{"formula": "the reactant complex of the gas-phase protolysis BCl3 + CH3CH2OH → BCl2OCH2CH3 + HCl", "case": "singlet", "xc": "ωB97X-D3(BJ)", "H-Cl distance (bond that the reaction forms) [Å]": 2.59, "H-Cl Mayer bond order (bond that the reaction forms)": 0.02}
{"formula": "the reactant complex of the gas-phase protolysis MoOCl3F + HF → MoOCl2F2 + HCl", "case": "singlet", "xc": "ωB97X-D3(BJ)", "H-Cl distance (bond that the reaction forms) [Å]": 2.48, "H-Cl Mayer bond order (bond that the reaction forms)": 0.04}